Calculated properties

## (201)-oriented N5Zr4 surface (C2/m)
RPBE results
H adsorption energy (RPBE): -0.388 eV

## Sb2TeSe2 (R-3m), (0001) surface
RPBE results
H adsorption energy (RPBE): 1.04 eV

## (10-10)-oriented Ca3Cu8Sn4 surface (P6_3mc), slab: large
RPBE results
H adsorption energy (RPBE): -0.54 eV
O adsorption energy (RPBE): -1.68 eV
RPBE adsorption energy difference E_ads(H) − E_ads(O): 1.14 eV

## (100)-oriented perovskite-type BRh3Tm surface
RPBE results
H adsorption energy (RPBE): -0.54 eV
CO adsorption energy (RPBE): -2.077 eV
RPBE adsorption energy difference ΔE_H − ΔE_CO: 1.54 eV

## (100)-oriented Ag2HgS2Se2Si surface (C2)
RPBE results
remark: relaxed again to a volume 8% larger than its try's
H adsorption energy (RPBE): 0.87 eV

## (100)-oriented Co2LiS4 surface (Fd-3m)
RPBE results
H adsorption energy (RPBE): -0.47 eV

## (100)-oriented lacunar spinel GaNb4Se8 surface
RPBE results
H adsorption energy (RPBE): 0.38 eV

## (111)-oriented τ-B6Ni21Sb2 surface, slab: large
RPBE results
H adsorption energy (RPBE): -0.47 eV
CH3 adsorption energy (RPBE): 0.84 eV
RPBE adsorption energy difference ΔE_H − ΔE_CH3: -1.31 eV

## (01-11)-oriented GeTe2 surface (P-3m1)
RPBE results
H adsorption energy (RPBE): 0.28 eV

## (100)-oriented Pd3Te4 surface (C2/m)
RPBE results
H adsorption energy (RPBE): 0.54 eV

## (11-21)-oriented C40 HfSn2 surface
RPBE results
H adsorption energy (RPBE): -0.40 eV
OH adsorption energy (RPBE): -1.56 eV
RPBE adsorption energy difference ΔE_H − ΔE_OH: 1.16 eV

## (112)-oriented B4Fe2V surface (Immm)
RPBE results
H adsorption energy (RPBE): -0.34 eV
OH adsorption energy (RPBE): -0.46 eV
RPBE adsorption energy difference ΔE_H − ΔE_OH: 0.12 eV

## ScZr3 (P63/mmc)
RPBE results
H adsorption energy (RPBE): -0.976 eV

## (001)-oriented O5Sc4 surface (I4/m)
RPBE results
H adsorption energy (RPBE): -0.44 eV

## (210)-oriented BeS5Zn4 surface (I-4)
RPBE results
H adsorption energy (RPBE): 1.74 eV

## (010)-oriented Cu2GeHgSe3Te surface (Cm)
RPBE results
H adsorption energy (RPBE): 0.51 eV